Computed values

Formula, Space group, Functional, Result
BaCuP, "P-6m2, hexagonal", r²SCAN, average vibrational frequency of the barium atoms 90 cm^-1; average vibrational frequency of the copper atoms 128 cm^-1; average vibrational frequency of the phosphorus atoms 224 cm^-1
Cu3OPSe3, "Cm, monoclinic", r²SCAN, electronic part of the relative permittivity (ε_el) 9.00; ionic dielectric constant ε_ion 2.98; refraction index 3.00; Δn 0.462; sub-gap reflectivity R 0.250; high-frequency polarizability α_∞ 26.2 Å³ per formula unit